Al₉Hf₂Sc (No. 123) by PBEsol => DOS near EF (about ±0.4 eV) 0.370 states/eV per atom